DFT results

Calculations on BBa2Br3H4 (space group R3m) with r2SCAN+rVV10 yield a shear modulus of elasticity of 10.2 GPa and a Young's modulus of 27.4 GPa.
Calculations on GaNaSe2 (space group Fdd2) with r2SCAN+rVV10 yield a shear modulus of elasticity of 15 GPa and a Young's modulus of 38.3 GPa.